{"compound": "Si(100)-(2×1), with one H on each dimer atom", "system": "etch step (*Si)2(*SiH)SiF + HF(g) → (*Si)2SiF2 + *SiH2 (HF breaking the Si-Si dimer bond; doped with As; As in place of a subsurface Si, two bonds from the site), 1.18 nm² cell", "method": "r2SCAN+rVV10", "remark": "a state is metallic, and so sensitive to the k-mesh; for very heavy doping, and the dopant's effect is uncertain by about 0.1 eV", "change in zero-point energy from the separated reactants to the product [eV]": 0.03}
{"compound": "Mo(110) whose terrace holds 0.9 I atoms per nm²", "system": "etch step *Mo + *I → MoI(g) (the Mo is an adatom, and takes I from the terrace), 1.12 nm² cell", "method": "r2SCAN+rVV10", "remark": "the open-shell product is less sure", "zero-point correction to the reaction energy to the separated products [eV]": -0.04}
{"compound": "otherwise H-terminated Si(001)-(2×1)", "system": "reaction SnCl4(g) → SnCl3* + Cl* (dissociative adsorption) at the two atoms of one dimer (bare Ge and bare Ge), 2.36 nm² cell", "method": "r2SCAN+rVV10", "zero-point vibrational energy (ZPVE) correction to the reaction energy of the product relative to the separated reactants [eV]": 0.03}
{"compound": "W(110) whose terrace holds 3.5 Br atoms per nm²", "system": "etch step *WBr2 + *Br → WBr3(g) (the W is an adatom, and takes Br from the terrace), 1.13 nm² cell", "method": "r2SCAN+rVV10", "remark": "the open-shell product is less sure", "zero-point correction to the reaction energy to the separated products [eV]": -0.03}
{"compound": "hydroxylated monoclinic HfO2(-111), with 2.3 terminal OH and 2.3 bridging OH per nm²", "system": "etch step *Hf + *OH + HCl(g) → *Hf-Cl + H2O(g) (HCl turning OH into H2O), 1.31 nm² cell", "method": "r2SCAN+rVV10", "remark": "other bonds change too", "ΔE_ZPE for the reaction, from isolated reactants to isolated products [eV]": 0.04}
{"compound": "Re(0001) whose terrace holds 3.8 F atoms per nm²", "system": "etch step *ReF5 + *F → ReF6(g) (the Re is an adatom, and takes F from the terrace), 1.05 nm² cell", "method": "r2SCAN+rVV10", "remark": "the open-shell product is less sure", "zero-point correction to the reaction energy to the separated products [eV]": -0.01}
{"compound": "SiBCN glass (H atomic fraction 8%, model stoichiometry Si28B24N54C8H10)", "system": "reaction B-N + HF → B-F + H-N of one molecule with one B-N bond, at one 1.46 Å bond picked as typical, with the attacked B bonded to 3 N, and the leaving N to 1 B and 2 Si at angles of 81° and 83° to the bond", "method": "r2SCAN+rVV10", "remark": "the glass is a bond-switching model; other bonds change too; this glass's gap and easiest reactions may be those of defects", "ZPE correction to the reaction energy (from the gas-phase molecule and pristine glass) [eV]": 0.15}
{"compound": "glassy Si3N4", "system": "reaction Si-N + H2S → Si-SH + H-N of one molecule with one Si-N bond, at one 1.78 Å bond picked for a low transition state, with the attacked Si bonded to 4 N, and the leaving N to 3 Si at angles of 116° and 125° to the bond", "method": "r2SCAN+rVV10", "remark": "a learned potential made the glass; other bonds change too; the molecule splits at another bond first; the attacked bond doesn't fully break", "ZPE correction to the reaction energy (from the gas-phase molecule and pristine glass) [eV]": 0.22}